First-principles data

Formula  Symmetry  System  Method  Remark  Result  expt.
CsTe5UZr  Pmma  applied [001]–[010] shear of +1.5%  SevenNet-l3i5 (machine-learned potential)  -  E(ε) − E(0) 0.104 meV per atom; τ_shear 0.061 GPa  -
Al4As4SeZn  R3m  -  HSE06 hybrid DFT  -  volume 23.0 Å3/atom  -
HfSnO4  P-3m1  -  r2SCAN meta-GGA  doubtful: the smearing may have much effect on the result  orientationally averaged effective hole mass (harmonic average) 2.859 m_e  -
ScN  P-6m2  -  GGA-PBEsol  doubtful: the cell is unstable against strain in DFT  C11 382.6 GPa; C12 137.5 GPa; C13 13.30 GPa; C33 620.4 GPa; C44 -22.16 GPa  -
S5TeW2Zr  P3m1  -  HSE06+D3(BJ)  -  enthalpy of formation -0.98 eV/atom  -
As3Ga2In3Sb2  Imm2  +1.5% [010] uniaxial strain  GGA-PBEsol  -  volume 28.5 Å3/atom  -
Pd10S7Se  P1  +2% [010] uniaxial strain  OFR2  -  density of states within about 0.4 eV of the Fermi energy 0.443 states/eV per atom  -
Sc2InGa2N5  P-1  P-1 order with 56% unlike pairs  AM05  doubtful: it includes the strain energy of another functional's geometry  energy relative to the ordered C2/m structure -1.079 meV per atom  -
C4H12F4O2Te2Pb2  P-1  4.5 GPa  r2SCAN+rVV10  -  orientationally averaged effective hole mass (harmonic average) 1.672 m_e  -
Ti2ZrMoS8  P2/m  -0.75% uniaxial strain along [100]  PBEsol+DMFT  -  calculated band gap 0.00 eV  -
S  R-3  at 1.5 GPa  rev-vdW-DF2  -  orientationally averaged effective hole mass (harmonic average) 1.857 m_e  -
MnPtTe  R3m  -0.5% [1-100] uniaxial strain  PBEsol+DMFT  -  max. long-lived d moment (PM state) 4.179 Bohr magnetons; max. instantaneous d moment 4.239 Bohr magnetons  -
Sc2InS  R-3m  +1.5% uniaxial strain along [1-100]  DFT-LDA  -  density of states within about 0.2 eV of the Fermi energy 0.488 states/eV per atom; Fermi-surface average of vF 3.993 10⁵ m/s; E(ε) − E(0) 1.494 meV per atom; uniaxial normal stress (compression negative) 1.547 GPa  -
Al5Co4Mo  P4/mmm  (100) plane strained biaxially by -2%  MACE-MPA-0 (machine-learned potential)  -  volume 12.0 Å3/atom  -
Ba6SbP5  P31m  -  BLYP  -  volume 37.7 Å3/atom  -
IrTl2PO8  Cmmm  -  HSE06 hybrid DFT  doubtful: the run may have ended in a false, metastable or unconverged electronic or spin state  net magnetic moment μ 0.16 μ_B/atom  -
Al2Ga6Sc  P6/mmm  -  MACE-MPA-0 (machine-learned potential)  doubtful: it relaxed to a cell whose proportions differ from the given one's by over 8%  enthalpy of formation -0.11 eV/atom  -
Ba2GaPSn  P21/m  -  HSE06 hybrid DFT  -  calculated minimum direct band gap 0.677 eV  -
Au5Pt  C2/m  -  GGA-PBEsol  -  density of states within about 0.2 eV of the Fermi energy 0.359 states/eV per atom  -
Au6CsFrSe4  C2/m  -  r2SCAN meta-GGA  -  volume 31.9 Å3/atom  -
AgBa2Pd3Zn4  C222  -  OFR2  doubtful: it includes the strain energy of another functional's geometry  enthalpy of formation -0.41 eV/atom  -
Co8Fe2NbW  P-4m2  (100) plane strained biaxially by +1.5%  CHGNet 0.3.0 (machine-learned potential)  -  volume 12.1 Å3/atom  -
As4O7S  P-1  3 GPa  r2SCAN+D3(BJ)  -  volume 14.3 Å3/atom  -
Ga5PtRu4  P4/mmm  -  TM  -  density of states within about 0.2 eV of the Fermi energy 0.685 states/eV per atom  -
PNO2F6  C2/m  -1% biaxial strain in the (001) plane  HSE06+D3  -  calculated minimum direct band gap 5.768 eV; E(ε) − E(0) 1.085 meV per atom; half-trace of the in-plane stress tensor (compression negative) -0.382 GPa  -
Co3Ni2Pd  P3m1  -  MACE-MPA-0 (machine-learned potential)  -  C44 89.38 GPa; VRH Poisson's ratio 0.286; aggregate compressional wave velocity VP 5.907 km s⁻¹; speed of sound (shear waves, polycrystal) 3.233 km s⁻¹; elastic-constant Debye temperature TD 471.0 K  -
Al3Fe2Si  Fd-3m  -  HSE06 hybrid DFT  -  density of states within about 0.4 eV of the Fermi energy 0.301 states/eV per atom  -
Br2GeI  C2/m  3 GPa  GLLB-SC  -  calculated band gap 3.22 eV  -
Al3Fe4  I4/mmm  -  PET-OMat-S (machine-learned potential)  -  Voigt–Reuss–Hill shear modulus 63.38 GPa; modulus of elasticity (Hill average) 161.4 GPa; C11 152.9 GPa; C12 93.13 GPa; C13 104.6 GPa; C33 160.0 GPa  -
SnZrMoSe6  P3m1  -  r2SCAN+rVV10  -  enthalpy of formation -0.76 eV/atom  -
Cd3SeTe2  I4/mmm  -  WC  -  volume 25.9 Å3/atom  -
Ni3Sb  I4/mmm  -  r2SCAN meta-GGA  -  enthalpy of formation -0.08 eV/atom  Ni3Sb (δ, Pmmn): formation enthalpy = -75.3 kJ/mol